Ba3Ta6Si4O26 (P-62m) by r2SCAN -> square root of the c-axis mean-square displacement (MSD) of O at 298 K 0.085 Å, rms displacement of O perpendicular to c at 298 K 0.089 Å
Mn5Si3-type Zr5Si3 (P63/mcm) by r2SCAN -> square root of the c-axis mean-square displacement (MSD) of Zr at 298 K 0.067 Å, rms displacement of Zr perpendicular to c at 298 K 0.062 Å, square root of the c-axis mean-square displacement (MSD) of Si at 298 K 0.083 Å, rms displacement of Si perpendicular to c at 298 K 0.066 Å
ordered Ga0.2Al0.8Sb (#44) by r2SCAN+rVV10 -> rms vibrational amplitude of Sb in the a direction at 298 K 0.099 Å, rms displacement u_rms of Sb along [010] at T = 298 K 0.098 Å, square root of the c-axis mean-square displacement (MSD) of Sb at 298 K 0.098 Å
Fe6O7F5 (#5) by r2SCAN+U -> rms vibrational amplitude of F in the a direction at 298 K 0.084 Å, rms displacement u_rms of F along [010] at T = 298 K 0.101 Å, square root of the c-axis mean-square displacement (MSD) of F at 298 K 0.094 Å